Calculated properties

Crystal; Case; Theory; Remark; q_stable at E_F = E_VBM of orthorhombic HfO₂ [e]; Favored charge state at E_F = E_C of orthorhombic HfO₂ [e]
interface-adjacent O vacancy for o-HfO₂(100) on a-SiO₂; site 5.8 Å deep in the orthorhombic HfO₂ layer from interface 1, bound to 3 Hf atoms; HISS; "one site in one model; shallow levels aren't counted"; 2; -2
interface-adjacent O vacancy for o-HfO₂(100) on a-Al₂O₃; at a depth of 1.9 Å in amorphous Al₂O₃ from interface 2, 3-fold coordinated by Al; HISS; "one site in one model; shallow levels aren't counted; a lower structure may be missing"; 2; 0.00